1. rhombohedral (S8)3(PBr3) in R3m, #160: r²SCAN+rVV10 S–S nearest-neighbor distance 2.05 Å, d_NN(P–Br) 2.25 Å
2. monoclinic Co2Ni8Ge in C2/m, #12: r²SCAN d_NN(Co–Ni) 2.43 Å, Ni–Ni nearest-neighbor distance 2.44 Å, d_NN(Ni–Ge) 2.47 Å
3. tetragonal Cs2WI2Cl4 in I4/mmm, #139: r²SCAN+U+rVV10 d_NN(W–Cl) 2.39 Å, d_NN(W–I) 2.80 Å, d_NN(Cs–Cl) 3.77 Å
4. hexagonal MnCoSi in P-62m, #189: r²SCAN d_NN(Co–Si) 2.26 Å, d_NN(Mn–Si) 2.49 Å
5. orthorhombic CaPtZn in Cmcm, #63: r²SCAN d_NN(Pt–Zn) 2.61 Å, d_NN(Ca–Pt) 2.96 Å
6. C10H10Cl2N2 in C2/c: r²SCAN+rVV10 d_NN(H–N) 1.03 Å, d_NN(C–H) 1.08 Å, C–C nearest-neighbor distance 1.38 Å, d_NN(H–Cl) 2.41 Å
7. cubic AuZn in P2_13, #198: r²SCAN d_NN(Au–Zn) 2.66 Å
8. Li2NdPmSe4 in P2/m: r²SCAN d_NN(Li–Se) 2.88 Å, d_NN(Pm–Se) 2.94 Å, d_NN(Nd–Se) 2.95 Å
9. SrMg2Zn2 in C2/m: r²SCAN Zn–Zn nearest-neighbor distance 2.58 Å, d_NN(Mg–Zn) 2.76 Å, d_NN(Sr–Zn) 3.25 Å
10. Sc4FeAg in C2/c: r²SCAN d_NN(Sc–Fe) 2.57 Å, d_NN(Sc–Ag) 2.85 Å
11. Ag2PdF4 in I4/mmm: r²SCAN d_NN(Pd–F) 1.97 Å, d_NN(Ag–F) 2.58 Å
12. La3Rh4Ga2 in C2/m: r²SCAN d_NN(Rh–Ga) 2.54 Å, d_NN(La–Rh) 2.81 Å